Computed values

SiNbO4 (space group R-3m, no. 166) was studied in SCAN, where its density of states within about 0.2 eV of the Fermi level equals 0.339 states/eV per atom.
NaBi (space group P4/mmm) was studied in PBE, where its density of states within about 0.2 eV of the Fermi level equals 0.349 states/eV per atom and its mean Fermi velocity equals 11.26 10⁵ m/s.